Computed values

1. Q³ α-cristobalite SiO<sub>2</sub>(101) surface (4.9 SiOH nm⁻²), band of the C-H stretch of CH2 bonded to C and N (the higher in wavenumber of 2 such; one mode per cell) at the reacting site before the step O-Hf(NEtMe)(OH)2* + H2O → O-Hf(OH)3* + HNEtMe (earlier: Hf(NEtMe)4 binds at O-H and loses NEtMe as HNEtMe, then H2O replaces the grafted group's NEtMe with OH, releasing HNEtMe (twice)), 1.6 nm² per periodic cell: PBEsol mean bond length ⟨r⟩ of the stretching bonds 1.105 Å